Simulation summary

DFT-LDA run on polar orthorhombic (Pca21) Hf0.5Zr0.5O2 with Al on 6.25% of the cation sites and compensating vacancies on 1.56% of the O sites, (001) film at -2% biaxial strain, one quasi-random Hf15Zr15Al2O63 cell, uniform polarization reversal through the tetragonal structure (remark: not checked against measurements) finished: ferroelectric switching energy barrier = 56.6 meV per formula unit, end-point energy difference of the switching path (final minus initial) at fixed dopant arrangement = 42.9 meV per formula unit, Ps along c (ΔP/2) = 53.1 μC cm⁻²